DFT results

[DFT-PBE] Cs4LiAlO4 (I-4): formation energy = -1.70 eV/atom